Calculated properties

Calculations on TaCl5* → TaCl4* + Cl* on I-precovered, Al-terminated Al3Ta(110) (4.3 I/nm²) (1.4 nm² cell) with optB88-vdW//rev-vdW-DF2 (remark: the same calculation in rev-vdW-DF2 missed its lab check on clean surfaces' barriers; the layer rearranges into a higher form than its reference, and a lower one may exist; an adsorbed state may be short-lived) yield a reverse E_a relative to isolated adsorbed products of 0.41 eV.

With RPBE//r2SCAN+rVV10, we obtain for the reaction In-O-H* + GaMe3 → In-O-GaMe2* + CH4 (next cycle's ligand exchange; following O-H* + InMe3 → O-InMe2* + CH4 and then O-InMe2* + H2O → O-InMe(OH)* + CH4 and then O-InMe(OH)* + H2O → O-In(OH)2* + CH4; the grafted In is bonded to one O and one OH of the surface) on α-cristobalite SiO2(101) with 4.9 single silanols per nm² (1.63 nm² cell) (remark: r2SCAN+rVV10 missed its lab check on barriers; a barrierless path may exist; a higher saddle may lie on the way; the saddle covers only a later part of the step; the saddle covers only part of the step; the starting surface has a lower form) a reverse energy barrier from the product state before desorption of 1.14 eV.

Calculations on P42/nmc-phase Hf0.75Zr0.25O2 whose cation sites are 6.25% Mg and whose O sites are 3.12% vacant, the vacancies compensating the dopant (stress-free, one quasi-random Hf23Zr7Mg2O62 cell) with r2SCAN+rVV10 (remark: the tetragonal cell is distorted, and is tetragonal only on average) yield a volume/cation of 33.00 Å³.

With PBE0-D3(BJ)/SMD//B3LYP-D4 with no outer waters and a literature proton hydration energy, we obtain for the acid dissociation [LaCl2(H2O)7]⁺ ⇌ [LaCl2(OH)(H2O)4] + 2 H2O + H⁺ in water (remark: the same calculation in ωB97M-V/SMD missed its lab check; the method's mean absolute error on like measurements is 4.1 log units) a −log K_a at 25 °C of 12.9.

With PBEsol ΔSCF on r2SCAN+rVV10 geometries, we obtain for a C atom (bonded to 3 H, and to Ga of the surface) of intact adsorbed AlMe3 on bare GaN(10-10) (coverage 1.01 per nm²) (remark: not checked against measurements; partly dissociated, with a bond stretched by over 18%; at best metastable, as a reacted form is lower) a C 1s core-level shift with respect to C bound to 3 H and Al in gaseous TMA of -0.23 eV.

With r2SCAN+rVV10, we obtain for C substituting for Si at the coincidence interface of Pnma NiSi(010) with two sheets of graphene (one solute atom per 1.13 nm², matched at 4:21 surface cells, rotated by 12.6°, graphene strained by 2.4% and 1%) (remark: not checked against measurements; an idealized interface, with no sites tried inside the graphene; a lower, rearranged form isn't counted) a surface segregation energy of a substitutional solute from bulk NiSi onto the NiSi fracture surface (< 0 when bound) of -1.58 eV.

With transition-state theory with Eckart tunneling on ωB97M-V//ωB97X-D3(BJ), we obtain for the homogeneous gas-phase reaction of the Sb(N(CH3)2)3 precursor with SiH4 (silylated product Sb(N(CH3)2)2(SiH3), byproduct HN(CH3)2) (remark: not checked against measurements) a log10 of the per-collision reaction probability at 100 °C in the high-pressure limit of -20.6, a log10 of the per-collision reaction probability at 200 °C in the high-pressure limit of -17.0, a log10 of the per-collision reaction probability at 300 °C in the high-pressure limit of -14.6 and a log10 of the per-collision reaction probability at 400 °C in the high-pressure limit of -12.9.

Calculations on gaseous TiFCl2 (name: dichlorofluorotitanium) with G0W0@ωB97X-D3(BJ)//ωB97X-D3(BJ) (remark: not checked against measurements) yield a binding energy of the occupied level numbered 1 from the HOMO, degenerate sets counted once of 9.8 eV, a binding energy of the occupied level numbered 2 from the HOMO, degenerate sets counted once of 12.2 eV, a binding energy of the occupied level numbered 3 from the HOMO, degenerate sets counted once of 12.6 eV, a binding energy of the occupied level numbered 4 from the HOMO, degenerate sets counted once of 13.2 eV, a binding energy of the occupied level numbered 5 from the HOMO, degenerate sets counted once of 13.7 eV and a binding energy of the occupied level numbered 6 from the HOMO, degenerate sets counted once of 13.8 eV.